| crystal | functional | remark | result |
|---|---|---|---|
| MoSi₂ (110) [I4/mmm]/K₂S (111) [Fm3̄m] stack | r2SCAN+rVV10 with HSE06 band edges | this method failed a lab check: a barrier's change between two metals on one substrate | n-type SBH 2.05 eV; p-type SBH 1.30 eV |
| AgGaSe₂ (101) [I4̄2d]/SiC (110) [F4̄3m] interface | r2SCAN+rVV10 | - | work of separation 1.28 J/m²; d_min (film–substrate) 1.99 Å; interface dipole (ID) -0.23 eV |
| amorphous HfSiO₄–largely disordered AuTi interface, with 7 interfacial O atoms per nm² | r2SCAN meta-GGA | a learned potential made the glass | Φm of the separated electrode 4.393 eV |
| Fddd RuAl2(001) on R-3c Al2O3(0001) | r2SCAN+rVV10 | - | work of separation 1.68 J/m²; d_min (film–substrate) 2.34 Å; interface dipole (ID) 1.25 eV |
| SnO2-terminated BaSnO₃ (001)–Sn (100) interface | r2SCAN+rVV10 | this method failed a lab check: a work of adhesion's change between two substrates | work of separation 1.03 J/m²; interfacial work of adhesion (bounded above by 2γ of the metal) 1.03 J/m²; contact angle θ 43 degrees |
| P-62m Pd2Si(11-21) on Fm-3m ThSe(100) | r2SCAN+rVV10 | - | work of separation 1.87 J/m²; d_min (film–substrate) 2.74 Å; contact potential 2.38 eV |
| Ag (100) [Fm3̄m]/BaSe (100) [Fm3̄m] interface | r2SCAN+rVV10 | this method failed a lab check: work of separation | work of separation 0.74 J/m² |
| Ba₄Ta₂O₉ (101̄0) [P6₃/m] on an InOF (101) [Fddd] substrate | r2SCAN+rVV10 with HSE06 band edges | - | valence band offset of the film with respect to the substrate 1.96 eV; conduction band offset of the film with respect to the substrate 4.41 eV |
| V₂C/6H-SiC (0001) Schottky junction | r2SCAN meta-GGA | - | interfacial energy per unit area (γ_int) 2.66 J/m² |
| 4H-SiC covered by amorphous Al₀.₆Pr₀.₄O₁.₅ | r2SCAN meta-GGA | a learned potential made the glass | density of the dielectric 4.566 g/cm³; ion-clamped dielectric constant of the insulator 3.274 |
| Fd-3m MgAl2O4(111) on C2/c SnNb2O6(100) | r2SCAN+rVV10 | - | work of separation 2.57 J/m²; d_min (film–substrate) 1.72 Å; interface dipole (ID) -2.30 eV |
| BeO (0001)A [P6₃mc]/MoS₂ (0001) [P6₃/mmc] interface | r2SCAN+rVV10 | - | d_min (film–substrate) 2.97 Å; interface dipole (ID) 0.07 eV |
| Ti-terminated PbTiO₃ (100)–Pb (111) interface | r2SCAN+rVV10 | - | equilibrium interface separation deq 2.77 Å |
| InAlAs₂ covered by amorphous Al₀.₆Si₀.₄O₁.₇ | r2SCAN meta-GGA | a learned potential made the glass; this method failed its lab check | density of the dielectric 2.423 g/cm³; ion-clamped dielectric constant of the insulator 2.313 |
| MgF₂ (100)–Ta (110) interface | r2SCAN+rVV10 | this method failed a lab check: a work of adhesion's change between two substrates | work of separation 0.72 J/m²; interfacial work of adhesion (bounded above by 2γ of the metal) 0.72 J/m²; contact angle θ 139 degrees |
| Ti (101̄1) [P6₃/mmc]/CoPt (101) [P4/mmm] interface | r2SCAN+rVV10 | - | d_min (film–substrate) 2.27 Å |